DFT results

TaZrBa$_{2}$O$_{6}$ (space group P4/mmm, no. 123) was studied in DFT-r2SCAN, where its resistivity ρ at 300 K equals 21 μΩ-cm. GaZrSc$_{2}$C (space group P4/mmm, no. 123) was studied in DFT-PBEsol, where its resistivity ρ at 300 K equals 31 μΩ-cm. InLuY$_{2}$O (space group P4/mmm, no. 123) was studied in DFT-PBEsol, where its resistivity ρ at 300 K equals 29 μΩ-cm. GaZnZr$_{4}$ (space group I422, no. 97) was studied in DFT-r2SCAN, where its resistivity ρ at 300 K equals 55 μΩ-cm. AlZn$_{3}$ (space group Cmmm, no. 65) was studied in DFT-r2SCAN, where its resistivity ρ at 300 K equals 5 μΩ-cm. PtTa (space group Pmma, no. 51) was studied in DFT-PBEsol, where its resistivity ρ at 300 K equals 18 μΩ-cm. AgPt$_{4}$La (space group F$\bar{4}$3m, no. 216) was studied in DFT-PBEsol, where its resistivity ρ at 300 K equals 37 μΩ-cm. Within DFT-PBEsol, V$_{2}$WZr (space group Fm$\bar{3}$m, no. 225) is found to have a resistivity ρ at 300 K of 33 μΩ-cm. IrNbTi$_{2}$ (space group Ama2, no. 40) was studied in DFT-PBEsol, where its resistivity ρ at 300 K equals 59 μΩ-cm. NiAgSb$_{2}$ (space group P$\bar{3}$m1, no. 164) was studied in DFT-r2SCAN, where its resistivity ρ at 300 K equals 12 μΩ-cm. NbW$_{3}$C$_{2}$N$_{2}$ (space group Pmm2, no. 25) was studied in DFT-PBEsol, where its resistivity ρ at 300 K equals 27 μΩ-cm. Cu$_{3}$Ag$_{2}$ (space group C2/m, no. 12) (in the Pd$_{2}$Cu$_{3}$ lattice) was studied in DFT-PBEsol, where its resistivity ρ at 300 K equals 2 μΩ-cm. Zr$_{3}$CN$_{2}$ (space group P$\bar{3}$m1, no. 164) was studied in DFT-r2SCAN, where its resistivity ρ at 300 K equals 16 μΩ-cm. RuW (space group Cmmm, no. 65) was studied in DFT-r2SCAN, where its resistivity ρ at 300 K equals 15 μΩ-cm. LaRh2Zn4 (space group I4/mmm) was studied in DFT-r2SCAN, where its resistivity ρ at 300 K equals 31 μΩ-cm. Within DFT-PBEsol, WNi3 (space group I4/mmm) is found to have a resistivity ρ at 300 K of 21 μΩ-cm. tetragonal Ir₂HfTiY (space group #119) was studied in DFT-PBEsol, where its resistivity ρ at 300 K equals 54 μΩ-cm. Within DFT-PBEsol, Al$_{2}$Sc$_{6}$CN (space group Fm$\bar{3}$m, no. 225) (uniaxial [111] strain of -2.4%) is found to have a resistivity ρ at 300 K of 22 μΩ-cm. Within DFT-PBEsol, Nb$_{4}$V (space group R$\bar{3}$m, no. 166) is found to have a resistivity ρ at 300 K of 30 μΩ-cm. W$_{2}$ZrN$_{3}$ (space group R32, no. 155) (in the TiW$_{2}$N$_{3}$ lattice) was studied in DFT-PBEsol, where its resistivity ρ at 300 K equals 22 μΩ-cm. InSc$_{3}$O (space group Pmmm, no. 47) was studied in DFT-r2SCAN, where its resistivity ρ at 300 K equals 30 μΩ-cm. W$_{2}$Ti$_{2}$CN$_{3}$ (space group Pmm2, no. 25) was studied in DFT-r2SCAN, where its resistivity ρ at 300 K equals 87 μΩ-cm. AlIrMo$_{3}$Nb$_{3}$ (space group R3, no. 146) was studied in DFT-r2SCAN (remark: doubtful), where its resistivity ρ at 300 K equals 244 μΩ-cm. Within DFT-PBEsol, Ni$_{4}$ScMg (space group F$\bar{4}$3m, no. 216) is found to have a resistivity ρ at 300 K of 13 μΩ-cm.